Simulation summary

formula, system, theory, remark, result
[Co(OH)(H2O)5]2+ cation in aqueous media, "octahedral, singlet", ωB97M-V/SMD//B3LYP-D4 with no outer waters, -, highest occupied molecular orbital (HOMO) energy -10.790 eV; orbital energy of the possibly diffuse LUMO -0.788 eV; Gibbs energy of solvation in a continuum solvent -979.6 kJ/mol; dipole moment μ about the centre of mass 3.66 D
aqueous [In(H2P2O7)(H2O)5]⁺ ion, "octahedral, singlet, ligand bound by 1 phosphoryl O, protonated at phosphoryl O ×2; ligand, in any protonation state: pyrophosphate", ωB97M-V/SMD//B3LYP-D4 with no outer waters, -, highest occupied molecular orbital (HOMO) energy -10.852 eV; orbital energy of the possibly diffuse LUMO 0.010 eV; Gibbs energy of solvation in a continuum solvent -647.5 kJ/mol; dipole moment μ about the centre of mass 34.51 D
aqueous [Cr(C4H4O6)(H2O)4]⁺ ion, "octahedral, quartet, ligand bound by 1 alcohol O and 1 carboxyl O, protonated at alcohol O and carboxyl O; ligand, in any protonation state: L-tartrate", ωB97M-V/SMD//B3LYP-D4 with no outer waters, -, highest occupied molecular orbital (HOMO) energy -9.922 eV; orbital energy of the possibly diffuse LUMO 0.412 eV; Gibbs energy of solvation in a continuum solvent -414.3 kJ/mol; dipole moment μ about the centre of mass 19.16 D
aqueous [Cu(C2H3N)(H2O)5]²⁺, "octahedral, doublet, ligand bound by 1 N; ligand, in any protonation state: acetonitrile", ωB97M-V/SMD//B3LYP-D4 with no outer waters, -, highest occupied molecular orbital (HOMO) energy -11.195 eV; orbital energy of the possibly diffuse LUMO -1.202 eV; Gibbs energy of solvation in a continuum solvent -844.1 kJ/mol; dipole moment μ about the centre of mass 6.68 D
uncharged aqueous species [Ru(OH)2(H2O)4], "distorted octahedral, singlet", ωB97M-V/SMD//B3LYP-D4 with no outer waters, -, highest occupied molecular orbital (HOMO) energy -7.134 eV; orbital energy of the possibly diffuse LUMO 0.586 eV; Gibbs energy of solvation in a continuum solvent -152.3 kJ/mol; electric dipole moment 6.03 D
[Pd(C6H5N3)(H2O)3]2+ cation in aqueous media, "square planar, singlet, ligand bound by 1 ring N, protonated at ring N; ligand, in any protonation state: benzotriazole", ωB97M-V/SMD//B3LYP-D4 with no outer waters, -, highest occupied molecular orbital (HOMO) energy -9.482 eV; orbital energy of the possibly diffuse LUMO -0.885 eV; Gibbs energy of solvation in a continuum solvent -842.4 kJ/mol; dipole moment μ about the centre of mass 8.09 D
aqueous-phase [Au(C2O4)(H2O)]−, "linear, singlet, ligand bound by 1 carboxyl O; ligand, in any protonation state: oxalate", ωB97M-V/SMD//B3LYP-D4 with no outer waters, -, highest occupied molecular orbital (HOMO) energy -9.276 eV; orbital energy of the possibly diffuse LUMO 0.653 eV; Gibbs energy of solvation in a continuum solvent -420.0 kJ/mol; dipole moment μ about the centre of mass 30.15 D
[Y(C2H4NO2)(H2O)6]2+ cation in aqueous media, "dodecahedral, singlet, ligand bound by 1 amine N and 1 carboxyl O; ligand, in any protonation state: glycinate", ωB97M-V/SMD//B3LYP-D4 with no outer waters, -, highest occupied molecular orbital (HOMO) energy -10.147 eV; orbital energy of the possibly diffuse LUMO 0.326 eV; Gibbs energy of solvation in a continuum solvent -1029.1 kJ/mol; dipole moment μ about the centre of mass 24.53 D
C4H6NO4(1−) (solvent: water), "singlet, protonated at amine N; ligand, in any protonation state: L-aspartate", ωB97M-V/SMD//B3LYP-D4 with no outer waters, -, highest occupied molecular orbital (HOMO) energy -9.664 eV; orbital energy of the possibly diffuse LUMO 1.044 eV; Gibbs energy of solvation in a continuum solvent -375.9 kJ/mol; dipole moment μ about the centre of mass 15.91 D
aqueous [Ru(HO2)(H2O)5]³⁺, "octahedral, triplet, ligand bound by 1 O, protonated at O; ligand, in any protonation state: peroxide", ωB97M-V/SMD//B3LYP-D4 with no outer waters, "a structure keeps a stray imaginary mode; a ligand is largely a radical, so the oxidation state is only formal", highest occupied molecular orbital (HOMO) energy -11.072 eV; orbital energy of the possibly diffuse LUMO -2.468 eV; Gibbs energy of solvation in a continuum solvent -1967.3 kJ/mol; dipole moment μ about the centre of mass 5.31 D
aqueous [Co(C2O4)(H2O)4]⁺, "octahedral, singlet, ligand bound by 2 carboxyl O; ligand, in any protonation state: oxalate", ωB97M-V/SMD//B3LYP-D4 with no outer waters, -, highest occupied molecular orbital (HOMO) energy -10.360 eV; orbital energy of the possibly diffuse LUMO -0.834 eV; Gibbs energy of solvation in a continuum solvent -526.1 kJ/mol; dipole moment μ about the centre of mass 26.22 D
aqueous [NbO(C2O4)(OH)(H2O)2], "distorted octahedral, singlet, ligand bound by 2 carboxyl O; ligand, in any protonation state: oxalate", ωB97M-V/SMD//B3LYP-D4 with no outer waters, -, highest occupied molecular orbital (HOMO) energy -10.309 eV; orbital energy of the possibly diffuse LUMO 0.158 eV; Gibbs energy of solvation in a continuum solvent -225.4 kJ/mol; electric dipole moment 19.61 D